Simulation summary

We ran r2SCAN meta-GGA on ordered W0.75Mo0.25O3 in I4mm, #107 (external pressure of 12 GPa) and found that its computed electronic band gap is 0.7 eV.
We ran WC on Cu2ZnPbS4 in Pmn21 and found that its computed electronic band gap is 0.0 eV.